DFT results

1. hexagonal UHgP [P6₃/mmc, #194]: DFT-PBE total magnetic moment per atom 0.9 Bohr magnetons per atom
2. orthorhombic Al₂VO₃(OH)₃ [Pnma, #62]: r²SCAN+U+rVV10 (remark: the magnetic order is undecided) total magnetic moment per atom 0.2 Bohr magnetons per atom
3. tetragonal vanadium antimonate [P-42₁m, #113]: DFT-r2SCAN total magnetic moment per atom 0.0 Bohr magnetons per atom
4. tetragonal Ag₂HgGeTe₄ [I-4, #82]: DFT-r2SCAN total magnetic moment per atom 0.0 Bohr magnetons per atom
5. Bi2O3 [R-3m]: DFT-PBE total magnetic moment per atom 0.0 Bohr magnetons per atom
6. cubic EuMgRuH₆ [F-43m, #216]: DFT-r2SCAN total magnetic moment per atom 0.8 Bohr magnetons per atom
7. orthorhombic KNiAs [Pnma, #62]: DFT-r2SCAN total magnetic moment per atom 0.1 Bohr magnetons per atom
8. tetragonal Hf₃Co₄CuB₂ [P4/mbm, #127]: DFT-r2SCAN total magnetic moment per atom 0.4 Bohr magnetons per atom
9. rhombohedral lanthanum cobaltite [R-3c, #167]: r²SCAN+U total magnetic moment per atom 0.0 Bohr magnetons per atom [experiment: LaCoO3 (phase not stated): saturation moment per atom 0.14 μB (epitaxial film under tensile strain)]
10. trigonal Cs₆Te₂BrCl [P-3m1, #164]: r²SCAN+rVV10 total magnetic moment per atom 0.0 Bohr magnetons per atom
11. orthorhombic Cs₂Pd₂CrS₄ [Cmcm, #63]: DFT-PBE total magnetic moment per atom 0.0 Bohr magnetons per atom
12. orthorhombic ScTi₂Cu₂Si₃ [Cmcm, #63]: DFT-PBE total magnetic moment per atom 0.0 Bohr magnetons per atom
13. rhombohedral NaBaLuCl₆ [R3, #146]: DFT-PBE total magnetic moment per atom 0.0 Bohr magnetons per atom
14. Lu2SiO4S [P4/nmm]: DFT-PBE total magnetic moment per atom 0.0 Bohr magnetons per atom
15. orthorhombic silver hydrosulfide [Fdd2, #43]: DFT-r2SCAN total magnetic moment per atom 0.0 Bohr magnetons per atom
16. cubic Lu₃In [Pm-3m, #221]: DFT-r2SCAN total magnetic moment per atom 0.0 Bohr magnetons per atom
17. KPdI4 [Pmmm]: r²SCAN+rVV10 total magnetic moment per atom 0.0 Bohr magnetons per atom
18. monoclinic LiLuO₂ [C2/m, #12]: DFT-r2SCAN total magnetic moment per atom 0.0 Bohr magnetons per atom
19. monoclinic VMnB₈ [P2/m, #10]: DFT-r2SCAN total magnetic moment per atom 0.0 Bohr magnetons per atom
20. NbCo4Be2Si2 [I4/mmm]: DFT-r2SCAN total magnetic moment per atom 0.0 Bohr magnetons per atom
21. trigonal Zr₂NF₂ [P-3m1, #164]: r²SCAN+rVV10 total magnetic moment per atom 0.0 Bohr magnetons per atom
22. hexagonal BaPd₂Pb₃ [P6/mmm, #191]: DFT-r2SCAN total magnetic moment per atom 0.0 Bohr magnetons per atom
23. tetragonal V₄W₃Re₅ [P4/mmm, #123]: DFT-r2SCAN total magnetic moment per atom 0.0 Bohr magnetons per atom
24. triclinic Fe₃O₂(SO₄)₂ [P-1, #2]: DFT-r2SCAN total magnetic moment per atom 0.3 Bohr magnetons per atom
25. trigonal UTa₃C₂N₂ [P-3m1, #164]: DFT-r2SCAN total magnetic moment per atom 0.0 Bohr magnetons per atom
26. orthorhombic Pt₂Be [Cmcm, #63]: DFT-PBEsol total magnetic moment per atom 0.0 Bohr magnetons per atom
27. NaLiSiF6 [P-31c]: DFT-PBE total magnetic moment per atom 0.0 Bohr magnetons per atom
28. Be2As2O7 [Pm]: r²SCAN+rVV10 total magnetic moment per atom 0.0 Bohr magnetons per atom
29. PtHf2O6 [Pnnm]: DFT-r2SCAN total magnetic moment per atom 0.0 Bohr magnetons per atom
30. hexagonal Hf₆NiGa₂ [P-62m, #189]: DFT-r2SCAN total magnetic moment per atom 0.0 Bohr magnetons per atom
31. cubic Ba₂RuH₆ [Fm-3m, #225]: DFT-r2SCAN total magnetic moment per atom 0.0 Bohr magnetons per atom
32. trigonal KIrS₂ [P-3m1, #164]: DFT-PBE total magnetic moment per atom 0.0 Bohr magnetons per atom